SrCaCuF₆ (space group C2/c) by r²SCAN+U -> formation energy -3.38 eV/atom
Y3CuSiSe7 (space group P63) by r²SCAN + spin-orbit coupling -> valence spin splitting 120 meV, conduction spin splitting 0.00 meV
NH₄SbF₆ (space group C2/c) by r²SCAN+rVV10 -> calculated band gap 6.13 eV
ScMgPt₂Ga₂ (space group P3̄m1) by DFT-r2SCAN (remark: metallic, and in good metals electrons carry most of the heat) -> bulk over shear modulus 2.76, longitudinal sound speed 4.28 km/s, transverse sound speed 2.11 km/s, mean sound speed 2.37 km/s, Debye temperature 276 K, minimum lattice thermal conductivity 0.72 W/(m K)
PdIrO₄ (space group I4₁md) by DFT-r2SCAN -> states at the Fermi level 0.50 per eV per atom
MnNi5Sb (space group P4/mmm) by DFT-r2SCAN -> plasma frequency 3.92 eV, rms Fermi velocity 3.47 ×10⁵ m/s, resistivity times mean free path 14.2 ×10⁻¹⁶ Ω m², lowest plasma frequency 3.86 eV, highest plasma frequency 4.03 eV, resistivity times mean free path along best axis 14.2 ×10⁻¹⁶ Ω m²
Ba₄Mn₃O₁₀ (space group Cmce) by r²SCAN+U -> mean Bader charge (Ba) 1.60 e, mean Bader charge (Mn) 1.95 e, mean Bader charge (O) -1.22 e
low-temperature rhombohedral GaMo₄S₈ by DFT-r2SCAN -> field gradient Vzz (Ga) 0.63 ×10²¹ V/m², field gradient's asymmetry (Ga) 0.00, quadrupole coupling size (Ga) 2.59 MHz, highest NQR line (Ga) 1.30 MHz
BaMgPt (space group Pnma) by DFT-r2SCAN -> states at the Fermi level per eV per atom of its element (Ba 5d) 0.44, states at the Fermi level per eV per atom of its element (Pt 5d) 0.084
LuCm(PO₄)₂ (space group I4̄m2) by DFT-r2SCAN -> energy above hull 24 meV/atom, cohesive energy 6.32 eV/atom, density 6.93 g/cm³, net moment 7 μB per formula unit, formation energy with spin-orbit coupling -3.176 eV/atom
LaMg₃Ag₄ (space group R3̄m) by DFT-r2SCAN -> volume 21.4 Å³/atom
Mn4SbAs3 (space group P-6m2) by DFT-r2SCAN -> volume 18.5 Å³/atom
Mg₄Ni₃Cu (space group P4/mmm) by DFT-r2SCAN -> interband ε2 (3 eV) 13, interband ε2 (5 eV) 4.1
Na₃NpO₄(OH)₂·2H₂O (space group P2₁/c) by DFT-HSE06 -> calculated band gap 3.60 eV
RbTh₂(PO₄)₃ (space group C2/c) by DFT-r2SCAN -> distance to the next valence band 0.00 eV
Pd8Si2P (space group C2/m) by DFT-r2SCAN -> absorption of a small sphere in water (400 to 700 nm) 17 μm²/μm³, absorption of a small sphere in water (700 to 1350 nm) 6.2 μm²/μm³